Simulation summary

Formula; Space group; System; Functional; Remark; Result
tetragonal CdMg2S4Zn; I-42m, #121; (001) in-plane biaxial strain of +1.2%; HSE06@PBE; -; theoretical minimum direct band gap 3.213 eV
trigonal CMo3N5Ti3; P3m1, #156; -; DFT (PBE); -; "unit-cell parameter a 2.990 Å; unit-cell parameter c 15.41 Å; calculated density 7.147 g cm⁻³; mean nearest-neighbour (NN) spacing 2.127 Å"
Si (silicon); -; pressurized to 10 GPa; LAK; -; enthalpy with the Pm-3m phase taken as zero -376.4 meV per atom
GaAlAs2; P3m1; -; DFT (PBE); doubtful: it includes the strain energy of another functional's geometry; ΔHf -0.40 eV per atom
cubic Al4MgO8Zn; F-43m, #216; pressurized to 10 GPa; rigid-ion Morse (force field); -; average volume per atom 9.0 Å³/atom
LiNi6Ag2F18; P321; -; PBE+U; -; "unit-cell parameter a 8.980 Å; unit-cell parameter c 4.579 Å"
trigonal CN4TaV4; P3m1, #156; -; DFT (PBE); -; average volume per atom 9.3 Å³/atom
FeSi-type ruthenium monosilicide; P2_13, #198; (001) in-plane biaxial strain of -1.5%; MACE-MPA-0 (machine-learned potential); -; average volume per atom 13.0 Å³/atom